We ran r²SCAN+rVV10 on Pm-3m TmTl(111) on P-3m1 ThCu2P2(0001) and found that its minimum distance across the interface d_min is 2.63 Å and its dipole potential step across the interface is -1.20 eV.
We ran r²SCAN+rVV10 on the ZnSnF6(01-12)/SnO2(100) interface, fit 2 and found that its interfacial work of separation is 0.872 J/m2, its minimum distance across the interface d_min is 2.02 Å and its dipole potential step across the interface is 1.83 eV.
We ran HSE06 on AlSiCN (P3m1) and found that its calculated E_gap is 4.41 eV.
When CoSe (2L) is calculated with r²SCAN+rVV10 (remark: this method failed a lab check: work of separation), the work of adhesion is 0.415 J/m2.
When GaSb/In0.3125Al0.6875As0.4375Sb0.5625 on GaSb(001) is calculated with HSE06 + spin-orbit coupling, the conduction band lineup (In0.3125Al0.6875As0.4375Sb0.5625 measured from GaSb) is 0.209 eV, the valence band lineup (GaSb measured from In0.3125Al0.6875As0.4375Sb0.5625) is 0.479 eV, the calculated bandgap of GaSb is 0.589 eV and the calculated bandgap of In0.3125Al0.6875As0.4375Sb0.5625 is 1.28 eV.
We ran r²SCAN+rVV10 on the NdTe(100)/hexagonal MoTe2(0001) interface and found that its minimum distance across the interface d_min is 3.22 Å and its dipole potential step across the interface is -1.12 eV.
We ran r²SCAN+rVV10 on the Al(110)/Lu2Ti2O7(110) interface (remark: this method failed a lab check: work of separation) and found that its interfacial work of separation is 0.911 J/m2.
We ran r²SCAN+rVV10 on Fm-3m HoTe(100) on Fm-3m KCl(100), fit 2 (remark: this method failed a lab check: work of separation) and found that its interfacial work of separation is 0.257 J/m2.
When the CuAlS2(101)/AlN(10-10) interface is calculated with r²SCAN+rVV10, the interfacial work of separation is 1.59 J/m2, the minimum distance across the interface d_min is 1.87 Å and the dipole potential step across the interface is 0.807 eV.
When a VS2 contact to SnSe2 monolayer is calculated with r²SCAN+rVV10, the work of adhesion W_adh for rigid separation is 0.269 J/m2, the monolayer–substrate separation is 3.29 Å, the work function Φ of the contact is 5.67 eV and the vacuum level change (sheet-covered minus bare surface) is -0.165 eV.
We ran r²SCAN+rVV10 with HSE06 band edges on RbHoS2(0001)/BaCu2Se2(101) (remark: 4f levels left out) and found that its valence band lineup (RbHoS2 measured from BaCu2Se2) is -1.06 eV and its conduction band lineup (RbHoS2 measured from BaCu2Se2) is 0.409 eV.
We ran r2SCAN on a (112) slab of Ca5Hg3 intermetallic (I4/mcm) and found that its work function Φ is 2.76 eV.
We ran r²SCAN+rVV10 with HSE06 band edges on Pbca ZnSb(100) on F-43m BN(100) and found that its valence band lineup (ZnSb measured from BN) is 2.04 eV and its conduction band lineup (ZnSb measured from BN) is -3.09 eV.
We ran r²SCAN+rVV10 on NiAl(110) on LaScO3(001) (orthorhombic perovskite structure) (remark: this method failed a lab check: a work of adhesion's change between two substrates) and found that its interfacial work of separation is 1.57 J/m2, its min(W_sep, 2γ_metal) is 1.57 J/m2 and its contact angle θ is 102 deg.
When a 4H-SiC channel with an amorphous Zr0.2Hf0.8O2 dielectric is calculated with r²SCAN with hybrid band edges (remark: a learned potential made the glass; this method failed a lab check: barrier for electrons), the conduction band lineup (Zr0.2Hf0.8O2 measured from 4H-SiC) is 0.917 eV.
We ran r²SCAN+rVV10 on the tetragonal YSi2(101)/Bi2Se3O10(100) interface and found that its minimum distance across the interface d_min is 1.70 Å and its dipole potential step across the interface is -2.30 eV.